Simulation summary

DFT-r2SCAN run on (111)-oriented BiNb6Sb surface (Pm-3) finished: γ_surf = 2.0 J m-2
r²SCAN+U run on CrGa2O5 (P2/m) finished: average volume per atom = 11 Å³/atom
r²SCAN+U, by a search for non-collinear orders run on Cu9Mg8Fe3Sb4O27 (P1) finished: total magnetization from a noncollinear calculation = 2.22 μB per formula unit
DFT-r2SCAN run on VGe (P213) finished: elastic shear modulus = 79 GPa, Young's modulus (Y) = 204 GPa